Simulation summary

## hydroxylated α-cristobalite SiO2(101) (single silanols, 4.9 OH/nm²), band of the torsion of OH bonded to Si (one mode per cell) at the reacting site before the step O-HfCl(OH)2* + H2O → O-Hf(OH)3* + HCl (earlier: HfCl4 binds at O-H and loses Cl as HCl, then H2O replaces the grafted group's Cl with OH, releasing HCl (twice)), cell area 1.6 nm²
r²SCAN+rVV10 results
remark: such values missed their lab check in r2SCAN+rVV10
vibrational frequency in the harmonic approximation: 800 1/cm